gaseous Se(SiMe3)2, name: bis(trimethylsilyl)selenium; ωB97M-V//ωB97X-D3(BJ) (remark: not checked against measurements); vertical ionisation energy (VIE) 8.22 eV; adiabatic ionization energy 7.82 eV
adsorbed CH<sub>2</sub>OH on Cu(111); r2SCAN+rVV10//rev-vdW-DF2 (remark: the same calculation in rev-vdW-DF2 missed its lab check); ΔE<sub>f</sub> (vs. CH<sub>4</sub>(g), H<sub>2</sub>O(g), H<sub>2</sub>(g)) 1.76 eV
defective SrTiO<sub>3</sub> in the perovskite structure with 1 O vacancy and 2 Ti-site Er per 4 f.u., stress-free Pm cell, most stable ordering found, pseudocubic frame with a ≤ b ≤ c, single-domain state at 0 K, strain held fixed; r2SCAN+rVV10 with PBEsol's Born charges and ε∞ (remark: this method missed its lab check; omits the quantum motion that keeps real SrTiO3 non-polar); average static dielectric constant 21.8; ε<sub>a</sub>(0) 25.1; total (electronic + ionic) dielectric constant along b 22.3; static permittivity ε<sub>c</sub> 18.1
a-In–Ga–Zn–O with cation ratio In:Ga:Zn = 3:2:1, Zn atom (bonded to 4 O; 3.34 Å from the defect) at an O vacancy (charge 0; the missing O was bonded to 3 In and 1 Ga; nearest metals In at 1.4 Å, Ga at 2.1 Å, In at 2.3 Å, In at 2.6 Å and Zn at 3.3 Å); r2SCAN meta-GGA (remark: not checked against measurements; a learned potential made the glass; it may ionize in a larger cell; with the core hole its sign may differ); Zn 1s binding energy shift in the initial-state approximation, relative to the Zn mean in the pristine film 0.62 eV; initial-state zinc 1s core-electron binding energy minus that of the same atom without the defect 0.11 eV
amorphous InGaZnO4 of low density (5.24 g/cm³), Zn atom (neighbours O at 1.94, 1.96 and 1.97 Å; nearest metal Ga at 2.81 Å; 2.0 Å from the defect) at an O vacancy (charge +1; the missing O was bonded to 1 In, 1 Ga and 1 Zn; nearest metals Ga at 1.5 Å, Zn at 2.0 Å, In at 2.4 Å, Zn at 3.0 Å and In at 3.6 Å); HSE06 on r2SCAN geometries (remark: not checked against measurements; a learned potential made the glass; the isotropic part lacks core polarization; this form is never the stable one in HSE06); a<sub>iso</sub>(⁶⁷Zn) 130 MHz; principal value of A(⁶⁷Zn) with the smallest magnitude 118 MHz; principal ⁶⁷Zn hyperfine coupling constant of intermediate magnitude 126 MHz; largest-magnitude principal value of the ⁶⁷Zn hyperfine tensor 145 MHz
magnesium and tantalum co-doped AlN, rocksalt phase, at 4.17% and 2.08% of the cation sites, respectively, fully relaxed Al<sub>45</sub>Mg<sub>2</sub>TaN<sub>48</sub> supercell, one special quasi-random structure; r2SCAN+rVV10; effective coordination number (ECN) of N 5.9; mean bond length around N 2.026 Å
SiClCH3* dissociation into CH3* and SiCl* on the Co/Si-terminated CoSi(100) surface; rev-vdW-DF2 (remark: not checked against measurements); ΔE<sub>r</sub> (each adsorbed species calculated separately) 0.31 eV
dried a-SiO<sub>2</sub> with strained, exposed Si atoms and 1.4 free OH groups per nm², C atom (bonded to 2 H, N and C) of intact adsorbed BuNH2, θ = 0.69 nm⁻²; r2SCAN ΔSCF on r2SCAN+rVV10 geometries (remark: not checked against measurements; one small patch, and a learned potential made the glass; the surface is metastable, as it has a lower form); core-level C 1s binding-energy shift (relative to C bonded to 2 H, N and C in gaseous BuNH2) 1.25 eV; initial-state part of the C 1s shift (relative to C bonded to 2 H, N and C in gaseous BuNH2) 2.03 eV; final-state (screening) part of the C 1s shift (relative to C bonded to 2 H, N and C in gaseous BuNH2) -0.78 eV
reaction Ru(C2H4)Cp(CO)2* → RuCp(CO)2* + C2H4* on Ru(10-15); RPBE//rev-vdW-DF2 (remark: the saddle is mainly another motion than the bond's breaking; the top lies below the separated reactants or products); intrinsic activation energy of the surface step, from the adsorbed reactant -0.06 eV
Mo–Pb pair (neutral atoms, isolated), positive sign corresponds to δ+ on Pb, lowest electronic state obtained; scalar-relativistic r2SCAN; electric dipole moment at an internuclear distance of 0.9 Å -5.17 D; electric dipole moment at an internuclear distance of 1 Å -5.57 D; electric dipole moment at an internuclear distance of 1.1 Å -5.86 D; electric dipole moment at an internuclear distance of 1.2 Å -5.56 D; electric dipole moment at an internuclear distance of 1.3 Å -4.76 D; electric dipole moment at an internuclear distance of 1.4 Å -1.45 D
Mg-Nb co-doped wurtzite GaN with 25% Mg and 12.5% Nb on the cation sites, fully relaxed, single Ga<sub>30</sub>Mg<sub>12</sub>Nb<sub>6</sub>N<sub>48</sub> SQS, single domain; DFT (PBEsol) (remark: not checked against measurements); piezoelectric coefficient e<sub>33</sub> 1.27 C/m2; piezoelectric coefficient e<sub>31</sub> -0.42 C/m2; piezoelectric coefficient e<sub>15</sub> -0.25 C/m2; piezoelectric modulus e<sub>31</sub>,f of a laterally clamped film -0.94 C/m2
amorphous HfO2 with 6.7 F per nm², surface Hf atom (bonded to 5 O and F, and to Cl of the adsorbate; 3.2 Å below the adsorbate-free surface's top heavy atom) beside reacted MoO2Cl2 (split into ClMoO2 (on Hf and O) and Cl (on Hf)), coverage 0.84 per nm²; r2SCAN on r2SCAN+rVV10 geometries (remark: one small patch, and a learned potential made the glass; the surface is metastable, as it has a lower form; other products may be lower); Hf Bader charge (ground state) 2.64 e; final-state Bader charge of Hf, including the core-hole charge 2.77 e
amorphous indium gallium oxide with an atomic In:Ga ratio of 1:5, Ga atom (bonded to 4 O; 3.18 Å from the defect) at an O vacancy (charge 0; the missing O was bonded to 3 Ga; nearest metals Ga at 1.5 Å, Ga at 1.8 Å, Ga at 2.1 Å, Ga at 3.2 Å and Ga at 3.5 Å); LAK on r2SCAN geometries (remark: such values missed their lab check; a learned potential made the glass); ⁷¹Ga quadrupole coupling constant (C_Q) -20.4 MHz
interstitial F in amorphous In-Zn oxide (In:Zn = 1:3), at a site where it rests at charge -1 as a fluoride ion, with F bonded to Zn at 2.06 Å, Zn at 2.10 Å, Fermi level at the conduction band minimum, against ½F2; HISS (remark: a learned potential made the glass; not checked against measurements; one site in one model); energy required to form the defect in charge state -1 -3.12 eV
beta-Si<sub>3</sub>N<sub>4</sub>, O–P complex (O<sub>N</sub>–P<sub>Si</sub>), charge -1, spin 1/2, on the N site with 3 Si at a mean 1.73 Å, about C1 symmetry, nucleus: N with 2 Si at 1.73 to 1.74 Å and 1 P at 1.76 Å, 1.76 Å from the atom with the most spin; PBEsol on HSE06 geometries (remark: this charge is never the stable one); ¹⁴N Fermi contact hyperfine constant -0.49 MHz; dipolar hyperfine coupling T of ¹⁴N (A∥ = A<sub>iso</sub> + 2T) 2.36 MHz; ¹⁴N NQCC -2.63 MHz; Voronoi spin population of the atom 0.056 electrons
the gas-phase dissociation Ru(Me-amd)(CO)2⁻ → Ru(Me-amd)(CO)⁻ + CO, Me-amd: N,N'-dimethylacetamidinato; ωB97M-V//ωB97X-D3(BJ) (remark: not checked against measurements); reaction energy for dissociation at 0 K 2.73 eV
Si nitride Si-N scission by H<sub>3</sub>PO<sub>4</sub> (Si(NH<sub>2</sub>)<sub>2</sub>F-N(SiH<sub>3</sub>)<sub>2</sub> cluster, aqueous phase), 1 M etchant, 3 more waters treated explicitly, associative channel; ωB97M-V/C-PCM//B3LYP-D4 (remark: this method missed its lab check; in ωB97M-V/SMD it lies below a neighboring minimum, so is no barrier from that side); Gibbs free energy of the fourth transition state (H transfer) relative to the separated reactants at 25 °C -64.7 kJ mol⁻¹
gas-phase dissociative ionization e⁻ + InMe(OiPr) → In(OiPr) + CH3⁺ + 2 e⁻; ωB97M-V//ωB97X-D3(BJ) (remark: not checked against measurements); 0 K thermochemical threshold energy 10.41 eV
cubic TaC (Fm-3m, No. 225), (110) face, uppermost C in a slab model cut with steps, 15.8 Å thick, lateral cell dimensions 4.46 by 6.31 Å; r2SCAN meta-GGA (remark: may depend on the slab's thickness; r2SCAN probably overstates the clean faces' magnetism); QTAIM atomic charge -1.75 e; nearest C–Ta separation 2.208 Å
NiSi(111) slab with one Zn atom substituted at the Ni site 0.3 Å below its Ni/Si-terminated surface, lattice parameters b < a < c, Zn moves off the lattice site on relaxation; rev-vdW-DF2 (remark: this method missed its lab check on pure metals); formation energy of substitutional Zn on the Ni site, referenced to solid Zn and ferromagnetic solid Ni 0.92 eV; segregation energy ΔE<sub>seg</sub> referenced to a like site 4.0 Å beneath the surface (negative values favour this site) -1.10 eV
c-Si, Zr interstitial migration, path: the lowest for long-range travel, charge +1; HSE06 hybrid DFT (remark: a change of spin could lower the barrier; the same calculation in r2SCAN missed its lab check); volume of migration, defined as +∂E<sub>m</sub>/∂p 8.4 Å3; strain derivative of the migration barrier for biaxial strain in the (001) plane (tensile positive), minimum over orientations -68 meV/%; biaxial strain sensitivity of the activation energy for migration, (001) plane, tension positive, signed maximum over orientations -63 meV/%; (∂E<sub>m</sub>/∂ε)_min over orientations, uniaxial stress along [110], tension positive -99 meV/%; (∂E<sub>m</sub>/∂ε)_max over orientations, uniaxial stress along [110], tension positive 36 meV/%
a-In–Ga–Zn–O with cation ratio In:Ga:Zn = 3:1:2, O atom (bonded to 3 In and 1 Zn at 2.14 to 2.21 Å), defect-free, melt-quenched sample 4; LAK on r2SCAN geometries (remark: such values missed their lab check; a learned potential made the glass); electric quadrupole coupling constant C_Q of the O-17 nucleus -2.68 MHz
gas-phase reaction ZnClBr → ZnCl + Br; CCSD(T)//PBE0-D3(BJ); bond dissociation enthalpy (BDE) at 298 K 383.5 kJ mol⁻¹
gas-phase ligand exchange Mo(CH2CHCH2)Cp(CO)2 + Al(CH3)3 → Mo(CH2CHCH2)(CH3)(CO)2 + Al(CH3)2Cp; r2SCAN-D4//ωB97X-D3(BJ) (remark: not checked against measurements); H(TS) − ΣH(isolated starting reactants) at 298 K for step 1 of 2 on the singlet path 136.5 kJ mol⁻¹
Te vacancy filled by N<sub>2</sub> in a freestanding 2H-MoTe<sub>2</sub> monolayer; r2SCAN+rVV10+SOC (remark: such values missed their lab check); (-1/0) thermodynamic transition level above the valence band edge 0.84 eV; (-1/0) thermodynamic transition level below the conduction band edge 0.20 eV; ε(0/-1) − E<sub>vac</sub> -4.11 eV
tetragonal (P42/nmc) HfO<sub>2</sub> co-doped with 3.12 at.% Y and 3.12 at.% Nb (cation basis), fully relaxed Hf<sub>30</sub>YNbO<sub>64</sub> supercell, one special quasi-random structure; HSE06 hybrid DFT (remark: not checked against measurements); calculated energy band gap (counting any defect levels) 5.12 eV
the reaction RhCl(PF3)2* + AlCl2* → Rh(PF3)2* + AlCl3* on Al/Rh-terminated RhAl(110); harmonic transition-state theory on r2SCAN+rVV10//rev-vdW-DF2 (remark: the same calculation in rev-vdW-DF2 missed its lab check on barriers; a lower minimum lies just before the saddle); base-10 logarithm of the per-site forward rate constant in s⁻¹ at 200 °C and unit coverages 13.0; base-10 logarithm of the per-site forward rate constant in s⁻¹ at 300 °C and unit coverages 13.1; base-10 logarithm of the per-site forward rate constant in s⁻¹ at 400 °C and unit coverages 13.1
W (Im-3m), in biaxial tension in (111), equal strains in the plane, free along its normal; DFT (PBEsol) (remark: past the first instability in r2SCAN); average in-plane true stress at 24% biaxial strain 50.6 GPa
AlMe2Cl adsorbed on bare monoclinic WO3(001), coverage 0.92 × 10¹⁴ cm⁻², molecular state; RPBE-D3//r2SCAN+rVV10 (remark: not checked against measurements; counts from the monomer, though the vapour can be largely dimers; at best metastable, as a reacted form is lower in r2SCAN+rVV10); adsorption energy, negative when adsorption is favourable -1.13 eV
zinc blende GaAs, Ir interstitial, net spin moment: 2 μB for charge +1, 1 μB for charge 0, metastable defect configuration for charge +1; r2SCAN meta-GGA (remark: the spin is unsure; from an extrapolated curve; such barriers missed their lab check, and real ones can be far lower); classical barrier to hole trapping by the defect in charge state 0, from configuration-coordinate curves 0.00 eV; non-radiative hole-capture barrier by Marcus theory, starting from charge state 0 0.00 eV
amorphous indium zinc oxide with an atomic In:Zn ratio of 1:1, O atom (bonded to 2 In and 2 Zn; 1.71 Å from the defect) at an O vacancy holding two H (charge +2; as one H on metal and a hydroxyl; the missing O was bonded to 4 In; nearest metals In at 2.0 Å, In at 2.1 Å, In at 2.4 Å, In at 2.6 Å and In at 3.5 Å); r2SCAN meta-GGA (remark: not checked against measurements; a learned potential made the glass; without the cell's charged background, about 0.2 eV higher per unit of positive charge; with the core hole its sign may differ); O 1s binding energy shift in the initial-state approximation, relative to the O mean in the pristine film -0.06 eV; initial-state oxygen 1s core-electron binding energy minus that of the same atom without the defect 0.22 eV
4H-SiC (P6<sub>3</sub>mc, No. 186), Co interstitial, net spin moment: 1 μB for charge 0, 0 μB for charge -1; DD-r2SCAN (remark: one charge is never the lowest (negative U); such values missed their lab check); vertical photoluminescence energy for electron capture at charge 0 1.00 eV; Franck-Condon photoionization energy for electron release from charge -1 1.70 eV; vertical PL energy, valence band hole captured by the defect at q = -1 1.81 eV; vertical photoionization energy for hole emission from charge state 0 2.51 eV